DFT results

* the reaction Pt(CH2CHCH2)2* + H* → Pt(CH2CHCH2)* + CH3CHCH2* on Pt(111): rev-vdW-DF2 (remark: the saddle is only one stage's, and another may be higher; DFT didn't follow the whole path) Pt-C distance in the transition state (breaking bond) 2.16 Å, C-H distance in the transition state (forming bond) 1.48 Å, magnitude of the transition state's imaginary frequency (rigid slab) 911 cm-1, net Bader charge on the adsorbate in the transition state 0.39 e, zero-point correction to the forward barrier 0.02 eV